Computed values

r²SCAN + spin-orbit coupling run on rhombohedral AuInO₂ [R3̄m, #166] finished: valence-band spin splitting = 0.00 meV, spin-splitting parameter α of the valence band = 0.00 eV Å, conduction-band spin splitting Δc = 0.00 meV, conduction band spin splitting parameter αc = 0.00 eV Å
r²SCAN+rVV10 run on orthorhombic Ca₃Br₅Cl [Cmmm, #65] finished: electron density-of-states effective mass = 0.86 mₑ, effective density of states for electrons at T = 300 K = 2e+19 cm⁻³, spacing of the two lowest CBs = 0.04 eV, effective hole mass = 2.4 mₑ, hole DOS mass mdh = 2.1 mₑ, valence-band effective DOS at 300 K = 7.8e+19 cm⁻³
r2SCAN run on rhombohedral TlRh(CO₃)₂ [R3̄, #148] finished: effective mass of holes in the a–b plane = 1.6 mₑ, m*h,∥c = 2.0 mₑ
r2SCAN run on tetragonal Y₃Ag₂Au [P4/mmm, #123] finished: bulk modulus B0 = 79 GPa
r²SCAN+rVV10 run on tetragonal KAlPo₂ [I4/mcm, #140] finished: magnitude of CQ(Al) = 1.07 MHz, highest-frequency Al NQR line = 0.321 MHz, Po-site Vzz = -63.8 ×10²¹ V/m², polonium electric field gradient (EFG) asymmetry parameter = 0.44
r2SCAN run on tetragonal Ti₁₁Ni₄ [P4₂/mnm, #136] finished: average atomic basin volume of titanium from Bader analysis = 13.0 Å3, average atomic basin volume of nickel from Bader analysis = 19.8 Å3
r2SCAN run on Y2Pt3ZnGa4 [P-4m2] finished: unscreened Drude plasma energy = 5.05 eV, lowest bare plasma energy over all polarisations = 2.99 eV, energy of the lowest plasmon mode = 14.24 eV, plasmonic quality factor −ε1/ε2 at 633 nm = 0.72, percentage of solar radiation absorbed by an opaque slab = 35 %, visible light transmission (VLT) through a 10 nm film = 38 %
r2SCAN run on orthorhombic SrCaPtZn [Amm2, #38] finished: plasma frequency ωp = 3.86 eV, rms Fermi velocity ⟨v_F²⟩^(1/2) = 5.19 ×10⁵ m/s, product of electrical resistivity ρ and carrier mean free path λ = 18.9 ×10⁻¹⁶ Ω m², ħω_p,min = 3.06 eV, ωp,max = 4.61 eV, ρ × λ (best axis) = 15.0 ×10⁻¹⁶ Ω m²
r²SCAN + spin-orbit coupling run on Hf3ZrO8 [P1] finished: valence-band spin splitting = 0.00 meV, spin-splitting parameter α of the valence band = 0.05 eV Å, conduction-band spin splitting Δc = 54 meV
r²SCAN+U+rVV10 run on monoclinic Rb₂LiTiBr₆ [C2/m, #12] finished: site-resolved magnetic moment (Ti) = 0.88 Bohr magnetons
r²SCAN+rVV10 run on monoclinic CaGeBr₄ [C2, #5] finished: formation energy from the elements = -1.42 eV atom⁻¹
r2SCAN run on rhombohedral Mg₃In₂ [R3̄m, #166] finished: Fermi-level DOS projected onto In 5s orbitals (per eV per In atom) = 0.10, Fermi-level DOS projected onto In 5p orbitals (per eV per In atom) = 0.45
r²SCAN+U run on monoclinic Y₂NiB₄O₁₀ [P2₁/c, #14] finished: valence-band effective DOS at 300 K = 2.2e+20 cm⁻³, E(VB) − E(VB−1) in the spin channel of the valence-band maximum = 0.00 eV, depth of the opposite-spin valence-band top below the VBM = 0.40 eV
r2SCAN run on monoclinic Rb₃AgF₆ [P2₁/c, #14] finished: Ag-site Vzz = 0.48 ×10²¹ V/m², silver electric field gradient (EFG) asymmetry parameter = 0.65
r2SCAN run on Ta2NiZn3 [P63/mmc] finished: saturation magnetisation μ_0M_s = 0.18 T, spin polarization P at the Fermi energy = -25 %
r2SCAN run on rhombohedral Hf₂ZrFe₉ [R3̄m, #166] finished: theoretical band gap with SOC = 0.00 eV
r²SCAN+U run on hexagonal Ba₃FeRu₂O₉ [P6₃mc, #186] finished: theoretical bandgap = 0.00 eV
r²SCAN+U shifted to the HSE06 gap run on NaMoF4 [P21/c] finished: direct optical absorption onset E_onset at 1 μm⁻¹ = 4.45 eV, theoretical offset of the absorption onset above the band gap = 0.40 eV, direct optical absorption onset E_onset at 10 μm⁻¹ = 7.70 eV, direct absorption coefficient at 589 nm = 0.00 per μm, theoretical maximum power conversion efficiency of a 0.5 μm thick solar cell from direct absorption = 0.0 %
r²SCAN+rVV10 run on hexagonal Am₄OBr₆ [P6₃mc, #186] finished: Bader partial charge averaged over Am sites = 1.49 e, Bader partial charge averaged over O sites = -1.38 e, Bader partial charge averaged over Br sites = -0.76 e
r²SCAN+rVV10 shifted to the HSE06 gap run on AuSb2F12 [P-1] finished: n∞ = 1.55, ε∞ = 2.39, refractive index at a wavelength of 589 nm = 1.56, birefringence in the long-wavelength limit = 0.056, birefringence at a wavelength of 589 nm = 0.065, V-number = 39
r²SCAN+rVV10 run on Au3Sb2Te2 [P-1] finished: shortest Au–Sb bond length = 2.68 angstrom, shortest Au–Te bond length = 2.73 angstrom
r2SCAN run on cubic CaAg₅ [F4̄3m, #216] finished: average volume per atom = 19.9 Å³/atom
r2SCAN run on CuInGa2 [Cmcm] finished: number of 4s electrons per gallium atom in filled states = 1.2, gallium 4s band centre (filled states only, Fermi level at zero) = -5.96 eV, number of 4p electrons per gallium atom in filled states = 2.1, gallium 4p band centre (filled states only, Fermi level at zero) = -3.99 eV
r2SCAN run on tetragonal Ti₃Fe₅ [P4/mmm, #123] finished: colour parameter L* = 75, color coordinate a* = 2, CIELAB b* = 0.00, C* = 2